LDA on r²SCAN+rVV10 geometries predicts that a shorted capacitor of polar (Pca21) Hf0.5Zr0.5O2 (111) between Ru(0001) electrodes (6 cation planes thick, ordered alloy, hcp Ru strained to fit the film, abrupt single-domain model, polarization counted from cubic fluorite, with Sn in place of all the outermost cations at its top interface) (remark: not checked against measurements) has a change in mean electron barrier of both interfaces on polarization reversal (P<sub>up</sub> − P<sub>down</sub>) of -0.26 eV and an energy difference between the two polarisation directions (upward minus downward) of -0.43 J/m2.

TASK on r²SCAN+rVV10 geometries predicts that the Mo/o-Hf<sub>0.5</sub>Zr<sub>0.5</sub>O<sub>2</sub>/Mo stack in short circuit ((001)-oriented Pca2_1 film, (110)-oriented metal) (8 cation planes thick, ordered alloy, bcc Mo strained to fit the film, abrupt single-domain model, polarization counted from cubic fluorite, with Mo in place of all the outermost cations and 1 O added for each outermost cation at its top interface) (remark: not checked against measurements; sensitive to spin) has a change in mean electron barrier of both interfaces on polarization reversal (P<sub>up</sub> − P<sub>down</sub>) of -0.06 eV.

r²SCAN+rVV10 gives a shorted metal-ferroelectric-metal structure of Pca2_1 Hf<sub>0.5</sub>Zr<sub>0.5</sub>O<sub>2</sub>(001) with N-terminated TiN(111) as top and bottom electrodes (8 cation planes thick, ordered alloy, rock-salt TiN strained to fit the film, abrupt single-domain model, polarization counted from cubic fluorite, with 1/2 O removed for each outermost cation at its top interface) (remark: not checked against measurements; an electrode reconstructed) a change in mean electron barrier of both interfaces on polarization reversal (P<sub>up</sub> − P<sub>down</sub>) of -0.79 eV, an energy difference between the two polarisation directions (upward minus downward) of 0.14 J/m2 and a bias V<sub>TE</sub> on the top electrode for degenerate ±P states (linear approximation) of -0.10 V.

LDA on r²SCAN+rVV10 geometries predicts that a short-circuited metal-insulator-metal stack (metal: Mo(110), insulator: wurtzite Al<sub>0.67</sub>Sc<sub>0.33</sub>N(0001)) (8 cation planes thick, ordered alloy with zigzag chains of the rarer cation, bcc Mo strained to fit the film, abrupt single-domain model, with 1/3 H added for each outermost cation at its top interface) (remark: not checked against measurements) has a change in mean electron barrier of both interfaces on polarization reversal (P<sub>up</sub> − P<sub>down</sub>) of 0.00 eV and an energy difference between the two polarisation directions (upward minus downward) of -0.35 J/m2.